Simulation summary

According to r2SCAN+U, AgCo2F6 (P-1) has a rms displacement at 298 K (F, a) of 0.132 Å, a rms displacement at 298 K (F, b) of 0.123 Å and a rms displacement at 298 K (F, c) of 0.115 Å.
At the r2SCAN+rVV10 level, CsSCN (No. 62) shows a rms displacement at 298 K (Cs, a) of 0.202 Å, a rms displacement at 298 K (Cs, b) of 0.168 Å, a rms displacement at 298 K (Cs, c) of 0.186 Å, a rms displacement at 298 K (C, a) of 0.188 Å, a rms displacement at 298 K (C, b) of 0.162 Å and a rms displacement at 298 K (C, c) of 0.174 Å.
At the r2SCAN+U level, CaFe2Ti2(PO4)6 (R3) shows a rms displacement at 298 K (Ca, c) of 0.072 Å, a rms displacement at 298 K (Ca, perpendicular to c) of 0.154 Å, a rms displacement at 298 K (Fe, c) of 0.067 Å, a rms displacement at 298 K (Fe, perpendicular to c) of 0.073 Å, a rms displacement at 298 K (Ti, c) of 0.068 Å and a rms displacement at 298 K (Ti, perpendicular to c) of 0.072 Å.
At the DFT-r2SCAN level, Li₄BiRhO₆ (No. 5) shows a rms displacement at 298 K (Rh, a) of 0.059 Å, a rms displacement at 298 K (Rh, b) of 0.062 Å, a rms displacement at 298 K (Rh, c) of 0.065 Å, a rms displacement at 298 K (O, a) of 0.084 Å, a rms displacement at 298 K (O, b) of 0.088 Å and a rms displacement at 298 K (O, c) of 0.084 Å.
According to DFT-r2SCAN, BiScO4 (Cmmm) has a rms displacement at 298 K (O, a) of 0.088 Å, a rms displacement at 298 K (O, b) of 0.089 Å and a rms displacement at 298 K (O, c) of 0.071 Å.
At the DFT-r2SCAN level, Ca3Zr2SnN6 (C2/m) shows a rms displacement at 298 K (Ca, a) of 0.068 Å, a rms displacement at 298 K (Ca, b) of 0.067 Å, a rms displacement at 298 K (Ca, c) of 0.067 Å, a rms displacement at 298 K (Zr, a) of 0.065 Å, a rms displacement at 298 K (Zr, b) of 0.065 Å and a rms displacement at 298 K (Zr, c) of 0.062 Å.
At the r2SCAN+U level, farringtonite-type Co₃(PO₄)₂ shows a rms displacement at 298 K (Co, a) of 0.084 Å, a rms displacement at 298 K (Co, b) of 0.077 Å, a rms displacement at 298 K (Co, c) of 0.086 Å, a rms displacement at 298 K (P, a) of 0.070 Å, a rms displacement at 298 K (P, b) of 0.072 Å and a rms displacement at 298 K (P, c) of 0.078 Å.
According to DFT-r2SCAN, RhSi₂O(PO₄)₃ (No. 150) has a rms displacement at 298 K (O, c) of 0.108 Å and a rms displacement at 298 K (O, perpendicular to c) of 0.108 Å.
According to DFT-r2SCAN, SrPb2O2Se (P21/m) has a rms displacement at 298 K (O, a) of 0.125 Å, a rms displacement at 298 K (O, b) of 0.095 Å, a rms displacement at 298 K (O, c) of 0.122 Å, a rms displacement at 298 K (Se, a) of 0.130 Å, a rms displacement at 298 K (Se, b) of 0.173 Å and a rms displacement at 298 K (Se, c) of 0.162 Å.
At the DFT-r2SCAN level, Mg₃TeO₆ (No. 148) shows a rms displacement at 298 K (Mg, c) of 0.073 Å, a rms displacement at 298 K (Mg, perpendicular to c) of 0.072 Å, a rms displacement at 298 K (Te, c) of 0.052 Å, a rms displacement at 298 K (Te, perpendicular to c) of 0.052 Å, a rms displacement at 298 K (O, c) of 0.074 Å and a rms displacement at 298 K (O, perpendicular to c) of 0.074 Å.
At the DFT-r2SCAN level, triclinic CuWO₄ (No. 2) shows a rms displacement at 298 K (Cu, a) of 0.086 Å, a rms displacement at 298 K (Cu, b) of 0.080 Å, a rms displacement at 298 K (Cu, c) of 0.098 Å, a rms displacement at 298 K (W, a) of 0.066 Å, a rms displacement at 298 K (W, b) of 0.064 Å and a rms displacement at 298 K (W, c) of 0.069 Å.
According to r2SCAN+rVV10, SrBi2Se4 (R-3m) has a rms displacement at 298 K (Sr, c) of 0.113 Å, a rms displacement at 298 K (Sr, perpendicular to c) of 0.094 Å, a rms displacement at 298 K (Bi, c) of 0.127 Å, a rms displacement at 298 K (Bi, perpendicular to c) of 0.107 Å, a rms displacement at 298 K (Se, c) of 0.113 Å and a rms displacement at 298 K (Se, perpendicular to c) of 0.100 Å.
At the DFT-r2SCAN level, Sr4GeN4 (C2/c) shows a rms displacement at 298 K (N, a) of 0.101 Å, a rms displacement at 298 K (N, b) of 0.099 Å and a rms displacement at 298 K (N, c) of 0.096 Å.
According to r2SCAN+U, Y₂Co(SO₄)₂(TeO₃)₂ (No. 2) has a rms displacement at 298 K (O, a) of 0.118 Å, a rms displacement at 298 K (O, b) of 0.110 Å and a rms displacement at 298 K (O, c) of 0.108 Å.
According to DFT-r2SCAN, Li₂Sr₆Cr₂ON₈ (No. 2) has a rms displacement at 298 K (Li, a) of 0.105 Å, a rms displacement at 298 K (Li, b) of 0.100 Å, a rms displacement at 298 K (Li, c) of 0.100 Å, a rms displacement at 298 K (Sr, a) of 0.089 Å, a rms displacement at 298 K (Sr, b) of 0.086 Å and a rms displacement at 298 K (Sr, c) of 0.096 Å.
At the DFT-r2SCAN level, CaLu2O4 (Cmcm) shows a rms displacement at 298 K (O, a) of 0.075 Å, a rms displacement at 298 K (O, b) of 0.075 Å and a rms displacement at 298 K (O, c) of 0.082 Å.
At the DFT-r2SCAN level, CaMgB₁₄ (No. 74) shows a rms displacement at 298 K (B, a) of 0.056 Å, a rms displacement at 298 K (B, b) of 0.059 Å and a rms displacement at 298 K (B, c) of 0.056 Å.
At the DFT-r2SCAN level, Bi3O4Cl (C2/c) shows a rms displacement at 298 K (Bi, a) of 0.099 Å, a rms displacement at 298 K (Bi, b) of 0.096 Å, a rms displacement at 298 K (Bi, c) of 0.098 Å, a rms displacement at 298 K (O, a) of 0.124 Å, a rms displacement at 298 K (O, b) of 0.124 Å and a rms displacement at 298 K (O, c) of 0.114 Å.
At the r2SCAN+rVV10 level, Ca₂LaInTe₄ (No. 10) shows a rms displacement at 298 K (In, a) of 0.131 Å, a rms displacement at 298 K (In, b) of 0.141 Å, a rms displacement at 298 K (In, c) of 0.128 Å, a rms displacement at 298 K (Te, a) of 0.115 Å, a rms displacement at 298 K (Te, b) of 0.107 Å and a rms displacement at 298 K (Te, c) of 0.114 Å.
According to DFT-r2SCAN, CrB-type ScSi (No. 63) has a rms displacement at 298 K (Sc, a) of 0.070 Å, a rms displacement at 298 K (Sc, b) of 0.069 Å, a rms displacement at 298 K (Sc, c) of 0.074 Å, a rms displacement at 298 K (Si, a) of 0.072 Å, a rms displacement at 298 K (Si, b) of 0.074 Å and a rms displacement at 298 K (Si, c) of 0.068 Å.
At the r2SCAN+U level, ZnScCrO₄ (No. 74) shows a rms displacement at 298 K (Zn, a) of 0.069 Å, a rms displacement at 298 K (Zn, b) of 0.078 Å, a rms displacement at 298 K (Zn, c) of 0.072 Å, a rms displacement at 298 K (Sc, a) of 0.071 Å, a rms displacement at 298 K (Sc, b) of 0.059 Å and a rms displacement at 298 K (Sc, c) of 0.067 Å.
At the r2SCAN+rVV10 level, K₂LiInBi₂ (No. 72) shows a rms displacement at 298 K (K, a) of 0.149 Å, a rms displacement at 298 K (K, b) of 0.166 Å, a rms displacement at 298 K (K, c) of 0.166 Å, a rms displacement at 298 K (Li, a) of 0.164 Å, a rms displacement at 298 K (Li, b) of 0.169 Å and a rms displacement at 298 K (Li, c) of 0.169 Å.
According to r2SCAN+rVV10, AgVP₂Se₆ (No. 1) has a rms displacement at 298 K (P, a) of 0.094 Å, a rms displacement at 298 K (P, b) of 0.094 Å, a rms displacement at 298 K (P, c) of 0.112 Å, a rms displacement at 298 K (Se, a) of 0.109 Å, a rms displacement at 298 K (Se, b) of 0.109 Å and a rms displacement at 298 K (Se, c) of 0.123 Å.
According to DFT-r2SCAN, double perovskite La₂ZnTiO₆ has a rms displacement at 298 K (La, a) of 0.077 Å, a rms displacement at 298 K (La, b) of 0.079 Å, a rms displacement at 298 K (La, c) of 0.076 Å, a rms displacement at 298 K (Zn, a) of 0.074 Å, a rms displacement at 298 K (Zn, b) of 0.075 Å and a rms displacement at 298 K (Zn, c) of 0.076 Å.